We ran r2SCAN+rVV10 on a gain peak (mostly the rock of CH3 bonded to C) in the infrared difference spectrum (after less before, reacting groups only, field normal to the surface, 20 cm-1 line width) of the step O-H* + Hf(NEtMe)4 → O-Hf(NEtMe)3* + HNEtMe on amorphous SiO2 slab bearing 4.1 OH per square nanometer of surface (cell area 1.5 nm²) (remark: such values missed their lab check in r2SCAN+rVV10; one small patch, and a learned potential made the glass; the product may have lower forms) and found that its harmonic frequency ω is 1231 cm⁻¹. We ran harmonic transition-state theory on RPBE//rev-vdW-DF2 on the reaction Al(C2H5)2I* → Al(C2H5)2* + I* on Al/Sc-terminated Al3Sc(111) (remark: no saddle, as the path falls straight to the products) and found that its 300 °C reverse rate constant per site at unit coverages, log10(k/s⁻¹) is 10.3 and its log10 of the reaction probability per incident gas molecule at 300 °C is -0.6. We ran PBEsol on rescaled r2SCAN geometries on a self-supporting film (orientation (10-10), thickness 0.94 nm) of Ru (elemental ruthenium) (No. 194) (8-atomic-layer slab, Ru-terminated on both sides with an unrelaxed first interlayer spacing of 0.78 Å) (remark: functionals differ widely on its moments) and found that its highest atom-resolved magnetic moment is 0.00 μ_B. When an isolated pair of neutral N and Ba atoms (lowest electronic state found, relative to the separate atoms) is calculated with scalar-relativistic CCSD(T) (remark: not checked against measurements), the V(r = 1.2 Å) is 22.80 eV, the V(r = 1.3 Å) is 12.57 eV, the V(r = 1.4 Å) is 6.430 eV, the V(r = 1.5 Å) is 2.755 eV, the V(r = 1.6 Å) is 0.551 eV and the V(r = 1.8 Å) is -1.546 eV. When parallel-aligned bilayer H-MoTe2 during the sliding transition from AbA-BcB to AbA-CaC (1 GPa out-of-plane compression, bottom-to-top site notation, anions capitalized) is calculated with optB86b-vdW (remark: the same calculation in r2SCAN+rVV10 missed its lab check; sensitive to the choice of valence shells), the shear domain-wall width w from the Frenkel-Kontorova (FK) model is 2.74 nm. When WO2F adsorbed on the W(110) surface is calculated with rev-vdW-DF2 (remark: this method missed its lab check on binding energies), the harmonic-oscillator adsorption free energy at 10 Pa, 200 °C is -3.76 eV, the harmonic-oscillator adsorption free energy at 10 Pa, 300 °C is -3.46 eV and the harmonic-oscillator adsorption free energy at 10 Pa, 400 °C is -3.17 eV. We ran DD-r2SCAN on the F_O–H_i center in alpha-aluminum(III) oxide (No. 167) (ground-state configuration in each charge state) (remark: not checked against measurements) and found that its lowest eigenvalue of the elastic dipole tensor in charge state 0 (positive for lattice expansion) is 4.3 eV, its P2 (q = 0), elastic dipole tensor eigenvalue with P1 ≤ P2 ≤ P3 (positive for expansion) is 7.7 eV and its highest principal component of the elastic dipole tensor, P_max (charge state 0, positive for expansion of the host) is 15.6 eV. When Mn_4/ML-MoS2 (ML = monolayer) (adsorbed without reacting with the surface) is calculated with rev-vdW-DF2 (remark: the same calculation in r2SCAN+rVV10 missed its lab check; rests on an intact structure that is metastable against reacting with the surface; its magnetic state differs between methods), the energy of the heaped or upright form less the flat-lying form is -0.69 eV. When a surface O atom (bonded to 2 Hf, and to Hf of the adsorbate; 0.6 Å below the adsorbate-free surface's top heavy atom) beside the adsorbed product of the step (O)2Hf(NMe2)2* + H2O → (O)2Hf(NMe2)(OH)* + HNMe2 (earlier: Hf(NMe2)4 binds at O-H and loses NMe2 as HNMe2, then the grafted group loses NMe2 as HNMe2 to another O-H) on hydroxylated monoclinic HfO2(-111), with 2.3 terminal OH and 2.3 bridging OH per nm² (coverage 0.76 per nm²) is calculated with PBEsol ΔSCF on r2SCAN+rVV10 geometries (remark: its lab check passed, but had no case like this; the product may have lower forms), the O 1s BE (vs. E_vac of the adsorbate-free surface, one-point calibration to experiment) is 535.45 eV and the O 1s binding energy shift relative to the substrate peak is 0.10 eV. We ran TASK on r2SCAN geometries on InP:Te (F-43m, N_Te = 7.3×10²⁰ cm⁻³, 3.7% of P sites) (periodic impurity array (q = 0), undoped r2SCAN+rVV10 latt. params., w/o SOC) (remark: not checked against measurements) and found that its free electrons per dopant is 1. We ran ωB97X-D3(BJ) on gaseous PtF2⁺ (quartet, cation of: platinum difluoride) and found that its distance between the central Pt atom and a coordinating F atom is 1.789 Å and its ∠F–Pt–F is 180 °. When the reactant complex of the gas-phase reaction Si(CH3)2(N(CH3)2)2 + B(OH)(OSiH3)2 → Si(CH3)2(N(CH3)2)(OB(OSiH3)2) + HN(CH3)2 (singlet; second reactant: a molecular model of boron's hydroxyl; surface modeled: silica) is calculated with ωB97X-D3(BJ), the H-N internuclear distance for the bond formed in going from reactants to products is 1.76 Å and the bond order (Mayer) of the H–N bond formed on going from reactants to products is 0.12. We ran RPBE//r2SCAN+rVV10 on the etch step (*Si)SnF3 + HF(g) → *SiH + SnF4(g) (HF breaking the last Sn-Si back bond; once the site has reacted with 2 F2; Sn in place of the reacting Si atom) on silicon (100) surface in the 2×1 reconstruction with one fluorine atom at each end of every dimer (1.18 nm² surface cell) (remark: r2SCAN+rVV10 missed its lab check on barriers) and found that its forward barrier from the adsorbed state is 1.78 eV and its relative TS energy (separated reactants = 0) is 1.78 eV. We ran ωB97M-V/SMD//B3LYP-D4 with 12 explicit outer waters on [Fe(C2H3O3)(H2O)4]2+ (solvent: water) (octahedral, sextet, ligand bound by 1 alcohol O and 1 carboxyl O, protonated at carboxyl O; ligand, in any protonation state: glycolate) and found that its total charge on the outer waters from IAO population analysis is 0.71 e. We ran harmonic transition-state theory on RPBE//rev-vdW-DF2 on Al(N(CH3)2)2Cl* → Al(N(CH3)2)2* + Cl* on the Al-terminated γ-TiAl(110) surface and found that its lg(k_fwd/s⁻¹) at 200 °C is 9.0, its lg(k_fwd/s⁻¹) at 300 °C is 9.7, its lg(k_fwd/s⁻¹) at 400 °C is 10.2, its 300 °C reverse rate constant per site at unit coverages, log10(k/s⁻¹) is 10.4 and its log10 of the reaction probability per incident gas molecule at 300 °C is 0.0. We ran HSE06 ΔSCF on a Si atom (bonded to 4 O at 1.56 to 1.76 Å; 2.5 Å from the defect's centre; 5.6 Å into the amorphous SiO2 from the interface) at a Si dangling bond (backed by three O) (charge +1; 4.3 Å into the amorphous SiO2 from the interface) in a stack of SiO2/Si(001) (model 4) (remark: atoms' shifts narrowly missed their lab check; one small model of the interface; the frozen core made Si's shifts 12% too large in test molecules) and found that its Si 2p binding energy shift with respect to the same atom without the defect is 1.82 eV. When the formation of the SiFBr⁺/Br⁻ ion pair in electron collisions with free SiFBr2 molecules is calculated with PBE0-D3(BJ)//ωB97X-D3(BJ) (remark: not checked against measurements), the thermodynamic threshold (T = 0 K) is 8.72 eV. When polar orthorhombic (Pca21) HfO2 with Dy on 12.5% of the cation sites and compensating vacancies on 3.12% of the O sites (stress-free, one quasi-random Hf28Dy4O62 cell, single domain, axis 1 the long one and 3 along the polarization as counted from fluorite) is calculated with r2SCAN+rVV10 (remark: not checked against measurements), the elastic stiffness constant C11 is 345 GPa, the elastic stiffness constant C22 is 385 GPa, the elastic stiffness constant C33 is 389 GPa, the elastic stiffness constant C23 is 134 GPa, the elastic stiffness constant C13 is 117 GPa and the elastic stiffness constant C12 is 150 GPa. We ran B3LYP-D4/C-PCM on the intermediate in the aqueous cleavage of the Si-O bond of Si(CH3)2(OH)-OH (a cluster model of a low-k organosilicate) by HF2⁻ (3 further explicit waters, etchant at 1 mol/L, associative path; at this point: adduct) and found that its internuclear distance of the scissile Si–O bond to the leaving group is 2.072 Å, its new Si–F bond length is 1.725 Å and its angle between the newly bound group and the leaving group at the reaction center is 176 °. We ran harmonic transition-state theory on RPBE//rev-vdW-DF2 on the reaction RhO(EtCp)* → Rh(EtCp)* + O* on Rh(211) (remark: the barrier may be far too high, as the path may not begin at the reactant's lowest pose) and found that its 300 °C reverse rate constant per site at unit coverages, log10(k/s⁻¹) is 6.3. We ran LAK on r2SCAN geometries on an O atom (bonded to 2 In, 1 Ga and 1 Zn; 3.93 Å from the defect) at an O vacancy holding two H (charge 0; as two H on metals; the missing O was bonded to 1 In and 3 Zn; nearest metals Zn at 1.9 Å, Zn at 2.1 Å, Zn at 2.3 Å, In at 2.6 Å and Zn at 3.1 Å) in amorphous multicomponent oxide with In, Ga and Zn cations in a mole ratio of 1:1:4 (remark: such values missed their lab check; a learned potential made the glass) and found that its ¹⁷O C_Q is 3.45 MHz. When the Ca vacancy on Ca/Si-terminated CrB-type CaSi(001) (ideal cut) is calculated with r2SCAN meta-GGA (remark: this method missed its lab check on pure metals' adatoms; its lowest form is Si vacancy plus Si on Ca's site; a lower path may exist; may not be converged with the cell's size; this ideal face wouldn't be stable in equilibrium; uses lower magnetic states in which it wasn't relaxed), the diffusion activation energy Q = E_f + Em across [100], stoichiometric crystal at 300 °C is 3.62 eV. When nitrogen incorporated in place of oxygen in an amorphous oxide of In, Ga and Zn in the atomic ratio 1:3:2 (charge 0, with N bonded to Ga at 1.92 Å, Zn at 1.99 Å, Zn at 1.99 Å, Zn at 2.02 Å) is calculated with r2SCAN meta-GGA (remark: a learned potential made the glass), the Bader effective charge of that N is -1.23 e. We ran B2GP-PLYP-D3(BJ)//ωB97X-D3(BJ) on the gas-phase dissociative electron attachment e⁻ + YHEt2 → YEt2⁻ (rearranged) + H (remark: not checked against measurements) and found that its thermodynamic threshold (T = 0 K) is 2.22 eV. When an H atom (neighbours Ga at 1.72 Å (which has 3 O), Zn at 1.77 Å (3 O); nearest O at 2.77 and 2.86 Å) at an O vacancy holding one H (charge +1; as H on metal; the missing O was bonded to 1 Ga and 2 Zn; nearest metals Ga at 1.9 Å, Zn at 2.0 Å, Zn at 2.3 Å, In at 3.0 Å and Ga at 3.4 Å) in amorphous multicomponent oxide with In, Ga and Zn cations in a mole ratio of 5:1:3 is calculated with HSE06 on r2SCAN geometries (remark: such values missed their lab check, which had only other elements; a learned potential made the glass), the nuclear quadrupole coupling constant C_Q of ²H is 0.062 MHz and the quadrupolar asymmetry is 0.35. We ran r2SCAN+rVV10 on SiMe3Cl adsorbed on bare anatase TiO2(101) (molecular adsorption, coverage 0.86 nm⁻²) (remark: at best metastable, as a reacted form is lower in r2SCAN+rVV10) and found that its deformation energy of the substrate is 0.07 eV, its adsorbate contribution to the deformation energy is 0.10 eV, its interaction term of the adsorption energy, with adsorbate and surface in their deformed geometries is -0.92 eV and its Ec^nl contribution to E_ads is -0.38 eV. We ran r2SCAN meta-GGA on an O atom (bonded to 2 In and 1 Ga; 3.94 Å from the defect) at an O vacancy holding one H (charge -1; as H on metal; the missing O was bonded to 2 In and 2 Zn; nearest metals Zn at 1.8 Å, In at 2.0 Å, Zn at 2.3 Å, In at 2.7 Å and In at 3.7 Å) in amorphous multicomponent oxide with In, Ga and Zn cations in a mole ratio of 5:1:6 (remark: not checked against measurements; a learned potential made the glass; it may ionize in a larger cell; metals trap two of the electrons, and in HSE06 such forms are almost never as stable as charge +1; without the cell's charged background, about 0.2 eV higher per unit of positive charge; with the core hole its sign may differ) and found that its initial-state O 1s core-level shift (CLS) from the mean O binding energy in the defect-free film is -0.38 eV and its initial-state oxygen 1s core-electron binding energy minus that of the same atom without the defect is -0.15 eV. When the gas-phase reaction Fe(dmbd)(CO)3 → Fe(CO)3 + dmbd (dmbd: 2,3-dimethylbutadiene) is calculated with a collision-limit estimate on ωB97M(2)//PBE0-D3(BJ) (remark: not checked against measurements; far from the other functionals), the log10(k∞,max/s⁻¹) at 200 °C is -24.6, the log10(k∞,max/s⁻¹) at 300 °C is -16.6 and the log10(k∞,max/s⁻¹) at 400 °C is -11.0. We ran optB88-vdW//rev-vdW-DF2 on the reaction CH3NCH* + O* → CH3NC* + OH* on the Cu(111) surface (remark: the same calculation in rev-vdW-DF2 missed its lab check) and found that its reaction barrier referenced to the separately adsorbed reactants is 0.62 eV. We ran HISS on an N dangling bond (backed by two Si) near the interface of SiO2 on Si3N4 (model 2) (5.1 Å into the a-Si3N4 from interface 1) (remark: one site in one model; shallow levels aren't counted) and found that its stable charge state at the a-Si3N4 VBM is 1 e and its equilibrium charge state at EF = EC in a-Si3N4 is -1 e. We ran ωB97X-D3(BJ) on gaseous Ru(EtCp)Et(CO)⁺ (doublet, cation of: carbonyl(ethyl)(ethylcyclopentadienyl)ruthenium) and found that its length of the shortest bond between central Ru and ligand C is 1.928 Å, its longest center-to-ligand Ru–C distance is 2.266 Å, its ∠C–Ru–C is 85 °, its smallest C-Ru-EtCp angle is 120 degrees and its largest C-Ru-EtCp angle is 128 degrees. When VSi2 (vanadium disilicide) (No. 180) (off-stoichiometric, +0.2 at.% V) is calculated with r2SCAN + dilute-defect thermodynamics (remark: this method missed its lab check on diffusion in compounds; a lower path may exist), the effective activation energy of diffusion perpendicular to the c axis at 300 °C, V interstitial mechanism, formation and migration included is 5.70 eV.